hexagonal AlMo3Zr2 [P63/mmc, No. 194]
functional: DFT-r2SCAN
theoretical density: 7.69 g/cc
decomposition energy ΔE_d (compound minus competing phases): -10 meV atom⁻¹
energy of cohesion: 5.58 eV per atom
density of states at the Fermi level: 0.79 per eV per atom

cubic Hg4Rb3F12 [Im-3m, No. 229]
functional: DFT-r2SCAN
theoretical density: 5.98 g/cc
decomposition energy ΔE_d (compound minus competing phases): -3 meV atom⁻¹
energy of cohesion: 2.77 eV per atom
density of states at the Fermi level: 0.27 per eV per atom

orthorhombic TlPd2Rb [Cmmm, No. 65]
functional: DFT-r2SCAN
theoretical density: 6.83 g/cc
decomposition energy ΔE_d (compound minus competing phases): 27 meV atom⁻¹
energy of cohesion: 2.93 eV per atom
density of states at the Fermi level: 0.38 per eV per atom

rhombohedral GeOS [R-3, No. 148]
functional: DFT-r2SCAN
theoretical density: 3.27 g/cc
decomposition energy ΔE_d (compound minus competing phases): 72 meV atom⁻¹
energy of cohesion: 4.26 eV per atom

cubic Pt2Sc [Fd-3m, No. 227]
functional: DFT-r2SCAN
theoretical density: 13.87 g/cc
energy of cohesion: 6.14 eV per atom
density of states at the Fermi level: 0.82 per eV per atom

Cs3TlF6 [I4/mmm]
functional: DFT-r2SCAN
theoretical density: 4.87 g/cc
energy of cohesion: 3.52 eV per atom

tetragonal lithium indium oxide [I41/amd, No. 141]
functional: r2SCAN+rVV10
theoretical density: 5.94 g/cc
decomposition energy ΔE_d (compound minus competing phases): -44 meV atom⁻¹
energy of cohesion: 4.49 eV per atom

NH3Br [Cm]
functional: r2SCAN+D4
theoretical density: 1.86 g/cc

monoclinic CrFe4Ra3O12 [C2, No. 5]
functional: r2SCAN+U
theoretical density: 5.54 g/cc
decomposition energy ΔE_d (compound minus competing phases): 14 meV atom⁻¹

hexagonal GaCsGeO4 [P63, No. 173]
functional: r2SCAN+rVV10
theoretical density: 4.68 g/cc
decomposition energy ΔE_d (compound minus competing phases): 20 meV atom⁻¹
energy of cohesion: 4.79 eV per atom

rhombohedral Ca12SbCl27 [R-3, No. 148]
functional: r2SCAN+rVV10
theoretical density: 2.65 g/cc
decomposition energy ΔE_d (compound minus competing phases): 88 meV atom⁻¹
energy of cohesion: 4.17 eV per atom

trigonal Bi5Pr4Li2K4 [P-3m1, No. 164]
functional: DFT-r2SCAN
theoretical density: 4.76 g/cc
decomposition energy ΔE_d (compound minus competing phases): 0 meV atom⁻¹
density of states at the Fermi level: 0.30 per eV per atom

monoclinic copper(II) fluoride
functional: r2SCAN+D4
theoretical density: 4.94 g/cc
decomposition energy ΔE_d (compound minus competing phases): -210 meV atom⁻¹
measured: density 4.85 g/cm³

orthorhombic Ca2NiO6As [Cmc21, No. 36]
functional: r2SCAN+U
theoretical density: 4.09 g/cc
decomposition energy ΔE_d (compound minus competing phases): 70 meV atom⁻¹

orthorhombic trivanadium pentoxide [Cmcm, No. 63]
functional: DFT-PBE
theoretical density: 4.32 g/cc
decomposition energy ΔE_d (compound minus competing phases): 23 meV atom⁻¹
energy of cohesion: 6.26 eV per atom
density of states at the Fermi level: 0.75 per eV per atom
measured: V3O5 (P2/c): density 4.73 g/cm³

orthorhombic IrY2Ge4 [Amm2, No. 38]
functional: DFT-r2SCAN
theoretical density: 7.73 g/cc
energy of cohesion: 5.11 eV per atom
density of states at the Fermi level: 0.53 per eV per atom

triclinic ReMnO4 [P-1, No. 2]
functional: r2SCAN+U
theoretical density: 7.40 g/cc

cubic AlPtPd6 [Fm-3m, No. 225]
functional: DFT-PBE
theoretical density: 11.83 g/cc
energy of cohesion: 4.24 eV per atom
density of states at the Fermi level: 1.31 per eV per atom

K3MoF6 [Fm-3m]
functional: DFT-r2SCAN
theoretical density: 2.98 g/cc
energy of cohesion: 4.21 eV per atom
measured: density 3.23 g/cm³ ((NH4)3FeF6 type)

tetragonal ScCsF4 [P4/mmm, No. 123]
functional: r2SCAN+rVV10
theoretical density: 3.86 g/cc
decomposition energy ΔE_d (compound minus competing phases): 14 meV atom⁻¹
energy of cohesion: 5.35 eV per atom

trigonal Mg2Tm3Li5N6 [P-3m1, No. 164]
functional: DFT-r2SCAN
theoretical density: 6.46 g/cc
decomposition energy ΔE_d (compound minus competing phases): 52 meV atom⁻¹

triclinic LiNa7Ge2O8 [P1, No. 1]
functional: DFT-r2SCAN
theoretical density: 3.14 g/cc
decomposition energy ΔE_d (compound minus competing phases): 21 meV atom⁻¹
energy of cohesion: 4.09 eV per atom

monoclinic AuNiLa2 [P21/m, No. 11]
functional: DFT-r2SCAN
theoretical density: 8.69 g/cc
decomposition energy ΔE_d (compound minus competing phases): 28 meV atom⁻¹
energy of cohesion: 4.54 eV per atom
density of states at the Fermi level: 0.79 per eV per atom

hexagonal AlRe3Sc2 [P63/mmc, No. 194]
functional: DFT-r2SCAN
theoretical density: 10.97 g/cc
decomposition energy ΔE_d (compound minus competing phases): -19 meV atom⁻¹
energy of cohesion: 6.15 eV per atom
density of states at the Fermi level: 0.62 per eV per atom